We ran DFT (r2SCAN) on triclinic PtNi3Fe (P-1) and found that its shear modulus is 83.9 GPa, its Young's modulus is 223 GPa, its Poisson ratio is 0.33, its density is 11.9 g/cm³, its hydrostatic bulk modulus is 213 GPa and its universal anisotropy index is 0.88.

When triclinic NiC8H12S4 (P-1) is calculated with r2SCAN+rVV10, the shear modulus is 6.5 GPa, the Young's modulus is 16.4 GPa, the Poisson ratio is 0.27, the density is 1.81 g/cm³, the hydrostatic bulk modulus is 11.4 GPa and the universal anisotropy index is 4.0.

When orthorhombic Sn2Pt3Rh3 (Pmmm) is calculated with DFT (r2SCAN), the shear modulus is 98.2 GPa, the Young's modulus is 257 GPa, the Poisson ratio is 0.31, the density is 15 g/cm³, the hydrostatic bulk modulus is 224 GPa and the universal anisotropy index is 0.14.

We ran r2SCAN+rVV10 on orthorhombic HfSe5 (Cmcm) and found that its shear modulus is 15.4 GPa, its Young's modulus is 39.7 GPa, its Poisson ratio is 0.29, its density is 6.10 g/cm³, its hydrostatic bulk modulus is 25.4 GPa and its universal anisotropy index is 12.

We ran DFT (r2SCAN) on La2Co3NiAs4 (P-4m2) and found that its shear modulus is 70.6 GPa, its Young's modulus is 179 GPa, its Poisson ratio is 0.26, its density is 8.03 g/cm³, its hydrostatic bulk modulus is 126 GPa and its universal anisotropy index is 0.17.

We ran DFT (r2SCAN) on monoclinic Mn2Hf3Si4 (C2/m) and found that its shear modulus is 82.0 GPa, its Young's modulus is 204 GPa, its Poisson ratio is 0.24, its density is 8.92 g/cm³, its hydrostatic bulk modulus is 132 GPa and its universal anisotropy index is 0.91.

We ran r2SCAN+rVV10 on Y2IrTe (R-3m) and found that its shear modulus is 36.7 GPa, its Young's modulus is 95.2 GPa, its Poisson ratio is 0.30, its density is 7.89 g/cm³, its hydrostatic bulk modulus is 78.0 GPa and its universal anisotropy index is 1.1.

When monoclinic Ti7Zr5O24 (Pc) is calculated with DFT (r2SCAN), the shear modulus is 70.1 GPa, the Young's modulus is 186 GPa, the Poisson ratio is 0.32, the density is 5.05 g/cm³, the hydrostatic bulk modulus is 161 GPa and the universal anisotropy index is 1.3.